According to r²SCAN, the (112) surface of ErPt2Si2 (space group I4/mmm) has a work function of 4.47 eV.
At the r²SCAN level, MoGa2(151) (space group No. 63) shows a work function of 4.48 eV.
At the r²SCAN level, the (101) surface of ScMo2Al4 (space group I4/mmm) shows a work function of 4.60 eV.
According to r²SCAN, ThSc2Fe9(10-11) (space group No. 166) has a work function of 3.23 eV.
According to r²SCAN+rVV10, Pd2Se(211) (space group No. 62) has a work function of 5.14 eV.
At the r²SCAN level, LiCuP(001) (space group No. 129) shows a work function of 3.89 eV.
According to r²SCAN, Sr2Mg2Al15(01-12) (space group No. 166) has a work function of 3.73 eV.
According to r²SCAN+rVV10, KAg2Te2(102) (space group No. 139) has a work function of 4.44 eV.
At the r²SCAN+rVV10 level, Zr2Nb2Pt(110) (space group No. 139) shows a work function of 4.16 eV.
According to r²SCAN, the (20-25) surface of Mn3Co2 (space group R-3m) has a work function of 3.80 eV.
At the r²SCAN level, Mg2Rh3Si(110) (space group No. 65) shows a work function of 3.81 eV.
According to r²SCAN, Ta2NbB2(201) (space group No. 127) has a work function of 4.34 eV.